First-principles data

When AuCeSn in #194 is calculated with r²SCAN, the density ρ is 9.71 g/cc.
We ran r2SCAN+rVV10 on NSSn in #14 and found that its density ρ is 3.65 g/cc.
When Au3FeO6 in #12 is calculated with r2SCAN+U, the density ρ is 9.53 g/cc.
We ran r²SCAN on Ru4Ta3Ti in #47 and found that its density ρ is 13.4 g/cc.
When W2MoTe4Se2 in P-6m2 is calculated with r2SCAN+rVV10, the density ρ is 8.46 g/cc.
We ran r²SCAN on Fe2Rh4GaAl in P4/mmm and found that its density ρ is 9.62 g/cc.
When CGe2Ti2Y2 in #139 is calculated with r²SCAN, the density ρ is 5.47 g/cc.
When LaMgY in #63 is calculated with r²SCAN, the density ρ is 4.43 g/cc.
When AsInSe3 in #36 is calculated with r2SCAN+rVV10 (remark: elastically unstable), the density ρ is 5.74 g/cc.
When Al2Fe9Nb in #123 is calculated with r²SCAN, the density ρ is 7.27 g/cc.
We ran r²SCAN on BaMnS3 in #15 and found that its density ρ is 4.27 g/cc.
We ran r²SCAN on CaF8Mg2Sr in #82 (remark: elastically unstable) and found that its density ρ is 3.42 g/cc.